With PBE, we obtain for Er2MnGa10 (I4/mmm) an a-axis length of 4.202 Å and a c lattice constant of 28.21 Å.
Calculations on Ge2VSbTe5 (P3m1) with rVV10 yield an a-axis length of 4.229 Å, a c lattice constant of 16.97 Å, a density of 6.038 g/cm3 and an average nearest-neighbor distance ⟨d_NN⟩ of 2.908 Å.
With PBE, we obtain for ordered In0.5Ga1.5O3 (Cm) (-3% biaxial strain in the (010) plane) an a-axis length of 12.41 Å, a lattice parameter b of 3.238 Å, a c lattice constant of 5.823 Å, a density of 6.112 g/cm3, an average nearest-neighbor distance ⟨d_NN⟩ of 1.887 Å and a shortest Ga–neighbor distance in the first coordination shell of 1.825 Å.
Calculations on Bi7Br3 (C2/m) (at 3 GPa) with PBEsol yield an a-axis length of 15.25 Å, a lattice parameter b of 5.781 Å, a c lattice constant of 7.161 Å, a density of 9.614 g/cm3 and an average nearest-neighbor distance ⟨d_NN⟩ of 2.958 Å.
With PBE, we obtain for dinickel germanide (Pnma) (-3% biaxial strain in the (100) plane) an a-axis length of 5.442 Å, a lattice parameter b of 3.717 Å, a c lattice constant of 7.060 Å, a density of 8.840 g/cm3, an average nearest-neighbor distance ⟨d_NN⟩ of 2.348 Å and a shortest Ge–neighbor distance in the first coordination shell of 2.308 Å.
With r2SCAN, we obtain for TiGeSiO6 (P2) (-1% uniaxial strain along [010]) an a-axis length of 5.296 Å, a lattice parameter b of 5.871 Å, a c lattice constant of 5.446 Å, a density of 2.717 g/cm3, an average nearest-neighbor distance ⟨d_NN⟩ of 1.675 Å and a shortest Si–neighbor distance in the first coordination shell of 1.613 Å.
With PBE, we obtain for ordered Mg0.5Zn0.5O (P3m1) an a-axis length of 3.298 Å, a c lattice constant of 10.44 Å, a density of 4.112 g/cm3 and an average nearest-neighbor distance ⟨d_NN⟩ of 1.996 Å.
Calculations on the manganese nickel phosphide MnNiP (P-62m) (+1.6% biaxial strain in the (0001) plane) with PBE yield an a-axis length of 5.952 Å, a c lattice constant of 3.399 Å, a density of 6.908 g/cm3, an average nearest-neighbor distance ⟨d_NN⟩ of 2.284 Å, a shortest Mn–neighbor distance in the first coordination shell of 2.364 Å and a longest Mn–X distance (X = first-shell neighbor) of 2.686 Å.
With r2SCAN, we obtain for BeSnCTe (I2_12_12_1) (at 4.5 GPa) an a-axis length of 5.072 Å, a lattice parameter b of 5.162 Å, a c lattice constant of 11.27 Å, a density of 6.016 g/cm3, an average nearest-neighbor distance ⟨d_NN⟩ of 2.121 Å and a shortest Te–neighbor distance in the first coordination shell of 2.594 Å.
With PBE+D3(BJ), we obtain for SbTaAs2I2 (P3m1) (at 4 GPa) an a-axis length of 3.604 Å, a c lattice constant of 13.04 Å, a density of 8.001 g/cm3, an average nearest-neighbor distance ⟨d_NN⟩ of 2.752 Å and an I-site bond distance averaged over the first neighbor shell of 3.340 Å.
Calculations on GaB7N4P4 (Pmm2) with PBE+D3(BJ) yield an a-axis length of 5.888 Å, a lattice parameter b of 6.598 Å, a c lattice constant of 5.122 Å, a density of 2.715 g/cm3, an average nearest-neighbor distance ⟨d_NN⟩ of 1.597 Å and a shortest B–neighbor distance in the first coordination shell of 1.440 Å.
Calculations on WMoS3Se (P3m1) with PBE+D3(BJ) yield an a-axis length of 3.182 Å, a c lattice constant of 24.51 Å, a density of 7.028 g/cm3, an average nearest-neighbor distance ⟨d_NN⟩ of 2.426 Å, a shortest W–neighbor distance in the first coordination shell of 2.405 Å and a longest W–X distance (X = first-shell neighbor) of 2.527 Å.
With PBE+U, we obtain for the barium lutetium vanadium oxide BaLuV2O6 (Cmmm) an a-axis length of 7.521 Å, a lattice parameter b of 8.206 Å and a c lattice constant of 7.792 Å.
Calculations on Pt3NiGeSi3 (Pm) (+2% uniaxial strain along [100]) with PBEsol yield an a-axis length of 5.599 Å, a lattice parameter b of 3.533 Å, a c lattice constant of 5.878 Å, a density of 11.44 g/cm3, an average nearest-neighbor distance ⟨d_NN⟩ of 2.384 Å and a shortest Ge–neighbor distance in the first coordination shell of 2.385 Å.
With PBEsol, we obtain for intermetallic AgCuNiSn (F-43m) an a-axis length of 6.190 Å, a density of 9.769 g/cm3 and an average nearest-neighbor distance ⟨d_NN⟩ of 2.680 Å.
With r2SCAN, we obtain for intermetallic PdAu2Bi (P3m1) (at 8 GPa) an a-axis length of 3.183 Å, a density of 15.49 g/cm3 and an average nearest-neighbor distance at the 12-coordinate Bi site of 3.054 Å.
With PBEsol, we obtain for zincblende cadmium sulfide (at 8 GPa) an a-axis length of 5.638 Å, a density of 5.354 g/cm3, an average nearest-neighbor distance ⟨d_NN⟩ of 2.441 Å, a shortest Cd–neighbor distance in the first coordination shell of 2.441 Å, a longest Cd–X distance (X = first-shell neighbor) of 2.441 Å and a dilatation ΔV/V of -9.755 %. Experimentally, CdS (cubic, F-43m) at ambient pressure has a density of 4.82 g/cm³. Experimentally, CdS (β (cubic), F-43m) at ambient pressure has a = 5.818 Å.
With PBEsol, we obtain for Ag4TiSe2S2 (P-42_1m) an a-axis length of 5.985 Å, a c lattice constant of 11.18 Å, a density of 5.818 g/cm3 and an average nearest-neighbor distance ⟨d_NN⟩ of 2.434 Å.
With PBEsol, we obtain for beta-germanium nitride (P6_3/m) (+1.5% biaxial strain in the (0001) plane) an a-axis length of 8.215 Å, a c lattice constant of 3.077 Å, a density of 5.059 g/cm3, an average nearest-neighbor distance ⟨d_NN⟩ of 1.856 Å, a shortest N–neighbor distance in the first coordination shell of 1.855 Å and a longest N–X distance (X = first-shell neighbor) of 1.877 Å. Measurements on unstrained Ge3N4 (hexagonal) find a density of 5.25 g/cm³ (powder, 298 K). Measurements on unstrained Ge3N4 (β, P63/m) find a = 8.028, c = 3.077 Å.
With PBE+D3(BJ), we obtain for GaB3N2P2 (Imm2) an a-axis length of 3.001 Å, a lattice parameter b of 14.90 Å, a c lattice constant of 5.092 Å, a density of 2.801 g/cm3, an average nearest-neighbor distance ⟨d_NN⟩ of 1.705 Å and a shortest N–neighbor distance in the first coordination shell of 1.430 Å.
With r2SCAN, we obtain for AlB3N4 (P-4m2) (-1.5% biaxial strain in the (110) plane) an a-axis length of 2.664 Å, a c lattice constant of 7.649 Å, a density of 3.533 g/cm3, an average nearest-neighbor distance ⟨d_NN⟩ of 1.615 Å, a shortest Al–neighbor distance in the first coordination shell of 1.799 Å and a longest Al–X distance (X = first-shell neighbor) of 1.799 Å.
Calculations on ordered W0.5Mo0.5Co3 (P-6m2) (-0.5% biaxial strain in the (0001) plane) with PBEsol yield an a-axis length of 5.025 Å, a c lattice constant of 4.057 Å, a density of 11.85 g/cm3, an average nearest-neighbor distance ⟨d_NN⟩ of 2.459 Å, a shortest W–neighbor distance in the first coordination shell of 2.513 Å and a longest W–X distance (X = first-shell neighbor) of 2.520 Å.
With PBEsol, we obtain for the hafnium niobium oxide HfNbO4 (P-4m2) (-1% uniaxial strain along [001]) an a-axis length of 3.547 Å, a c lattice constant of 4.985 Å, a density of 8.881 g/cm3, an average nearest-neighbor distance ⟨d_NN⟩ of 2.053 Å, a shortest Hf–neighbor distance in the first coordination shell of 2.063 Å and a longest Hf–X distance (X = first-shell neighbor) of 2.063 Å.
With PBEsol, we obtain for intermetallic AuCu3Sn4 (P2/m) an a-axis length of 5.116 Å, a lattice parameter b of 4.183 Å, a c lattice constant of 7.228 Å, a density of 9.260 g/cm3, an average nearest-neighbor distance ⟨d_NN⟩ of 2.610 Å and a lattice angle β of the conventional cell of 90.35 °.